First-principles data

1. HfZr4N5 in I4/m, +3.6% biaxial strain in the (100) plane: SCAN calculated band gap Eg 0.00 eV
2. trigonal Ti₂ZrS₃Se₃ in P3m1, no. 156, same cell size and shape as Hf₂ZrS₃Se₃: PBE+D3(BJ) (remark: doubtful) density of electronic states g(E) within roughly 0.2 eV on either side of the Fermi level 0.155 states/eV per atom
3. monoclinic B₆AlSb₇ in Cm, no. 8: PET-OMat-S (machine-learned potential) incompressibility 85 GPa
4. trigonal GaB₅N₅Sb in P3m1, no. 156: rev-vdW-DF2 density of electronic states g(E) within roughly 0.4 eV on either side of the Fermi level 0.267 states/eV per atom